compound; symmetry; case; functional; remark; result
hexagonal GaN; -; Sr(Ga), net charge +1, S = 1 spin state, roughly Cs-symmetric; PBEsol on HSE06 geometries; -; "total gallium spin population 0.00 electrons; total nitrogen spin population 1.92 electrons; total strontium spin population 0.08 electrons"
β-Ga2O3; -; nearest-neighbor Li(Ga)–Ti(Ga) pair, charge +1, spin 1, on the Ga site with 4 O at a mean 1.84 Å and the Ga site with 6 O at a mean 2.00 Å, about C1 symmetry; HSE06; -; "total gallium spin population -0.04 electrons; total lithium spin population -0.01 electrons; total oxygen spin population 2.05 electrons; total titanium spin population 0.00 electrons"
InGaZnO4; P2/m; Li on Zn's site next to W on In's site, Ga and Zn ordered in rows, charge 0, spin 1, on the In site with 6 O at a mean 2.19 Å, about C1 symmetry; r²SCAN on HSE06 geometries; sensitive to the k-mesh; "total gallium spin population 0.01 electrons; total indium spin population 0.09 electrons; total lithium spin population 0.00 electrons; total oxygen spin population 0.41 electrons; total tungsten spin population 1.49 electrons; total zinc spin population 0.01 electrons"